Calculated properties

## amorphous InGaZnO<sub>4</sub>, O atom (bonded to 2 In and 1 Ga; 3.79 Å from the defect) at an O vacancy (charge +2; the missing O was bonded to 2 In and 1 Zn; nearest metals In at 1.9 Å, In at 2.3 Å, Zn at 2.4 Å, Ga at 3.4 Å and Ga at 3.5 Å)
HSE06 on r2SCAN geometries results
remark: such values missed their lab check; a learned potential made the glass; includes a lasting rearrangement of the glass
electric quadrupole coupling constant C_Q of the O-17 nucleus: 6.46 MHz